Fm-3m Rb2O(111) on P63/mmc MoTe2(0001); r2SCAN+rVV10; work of separation (WoS): 0.340 J/m²; shortest interfacial contact distance: 3.59 Å; interface dipole: -2.55 eV
BiCu on amorphous ZrO2; r2SCAN meta-GGA (remark: a learned potential made the glass); vacuum work function of the separated metal slab: 4.14 eV; work of separation with slabs frozen at the interface geometry: 0.228 J/m²
2D heterostructure CaI₂/InSe; HSE06 with r2SCAN's spin-orbit shift; calculated bandgap of InSe: 2.39 eV; calculated bandgap of CaI₂: 4.65 eV
Cu(001)–N-terminated tungsten carbide-type TaN(0001) interface; r2SCAN+rVV10; interfacial cleavage energy: 3.18 J/m²; work of adhesion Wad (at most 2γ_metal): 3.18 J/m²; equilibrium contact angle: 54.9 °; interfacial separation: 1.68 Å
P-3m1 La2O2Se(0001) on R-3m RbTmO2(0001); r2SCAN+rVV10 with HSE06 band edges (remark: 4f levels left out); VBO (La₂O₂Se − RbTmO₂): -2.12 eV; CBO (La₂O₂Se − RbTmO₂): -3.97 eV
cubic Nb₃Pt(100) deposited on hexagonal Ru(101̄1), lattice match 3; r2SCAN+rVV10; work of separation (WoS): 5.27 J/m²; shortest interfacial contact distance: 2.47 Å; work function of Nb₃Pt minus that of Ru: -0.577 eV
rock-salt ThP(100) deposited on cubic MgSe(100); r2SCAN+rVV10 (remark: this method failed a lab check: work of separation); work of separation (WoS): 0.560 J/m²
orthorhombic PtO₂(100) deposited on rhombohedral BaTiO₃(112̄0); r2SCAN+rVV10; work of separation (WoS): 1.84 J/m²; shortest interfacial contact distance: 1.98 Å; interface dipole: 2.00 eV
chalcopyrite CaGeN₂(001) deposited on CsCl-type TlCl(100); r2SCAN+rVV10; work of separation (WoS): 0.622 J/m²; shortest interfacial contact distance: 2.34 Å; interface dipole: 0.714 eV
2D heterostructure ZrS₃/InSe; r2SCAN+rVV10 with HSE06 band edges (remark: this method failed a lab check: barrier for holes); VBO (InSe − ZrS₃): 0.133 eV
SiO₂(101) [P4₃2₁2] with a monoclinic ZrSe₃(101) overlayer; r2SCAN+rVV10 with HSE06 band edges; VBO (ZrSe₃ − SiO₂): 3.37 eV; CBO (ZrSe₃ − SiO₂): -3.27 eV
2D heterostructure PtSe₂/MoₓW₁₋ₓSe₂ (x = 0.5); r2SCAN+rVV10; interlayer binding energy: 15.9 meV Å⁻²; interlayer spacing: 3.50 Å; interface dipole: 0.0545 eV
cubic Ta₃Al₂C(100) deposited on cubic HfN(100); r2SCAN+rVV10; work of separation (WoS): 3.70 J/m²; shortest interfacial contact distance: 2.12 Å; work function of Ta₃Al₂C minus that of HfN: 1.89 eV
Rh2Ir3 in I4/mmm; r2SCAN meta-GGA; bulk modulus: 340 GPa
rock-salt NdS(100) deposited on cubic IrP₃(100); r2SCAN+rVV10; shortest interfacial contact distance: 2.90 Å; interface dipole: -2.84 eV
Nb₄V₂Si₅ in Ibam; r2SCAN meta-GGA; bulk resistivity at room temperature: 82.1 μΩ-cm
cubic BaSnO₃(100) with a cubic CsAu(100) overlayer, lattice match 2; r2SCAN+rVV10 with HSE06 band edges; VBO (CsAu − BaSnO₃): 2.80 eV; CBO (CsAu − BaSnO₃): 1.29 eV
fcc Au(111) deposited on hexagonal Pt₂B(0001); r2SCAN+rVV10; work of separation (WoS): 3.30 J/m²; shortest interfacial contact distance: 2.88 Å; work function of Au minus that of Pt₂B: -0.204 eV
rock-salt LaBi(100) deposited on tetragonal MgF₂(100); r2SCAN+rVV10 (remark: this method failed a lab check: work of separation); work of separation (WoS): 0.763 J/m²
P-3m1 Ta2C(0001) on Fm-3m LiF(100), fit 2; r2SCAN+rVV10; shortest interfacial contact distance: 2.42 Å; interface dipole: 2.66 eV
orthorhombic BaPdS₂(110) with a zircon-type TaBO₄(100) overlayer; r2SCAN+rVV10 with HSE06 band edges; VBO (TaBO₄ − BaPdS₂): -4.21 eV; CBO (TaBO₄ − BaPdS₂): -0.122 eV
Ho contact to ZnTe(001); r2SCAN meta-GGA; γ_int: -1.76 J/m²
bcc Ta(110) deposited on tetragonal CuAlSe₂(101); r2SCAN+rVV10 (remark: this method failed a lab check: work of separation); work of separation (WoS): 2.27 J/m²
Im-3m Na(110) on P63/mmc K3P(10-10); r2SCAN+rVV10; shortest interfacial contact distance: 2.83 Å; interface dipole: 0.912 eV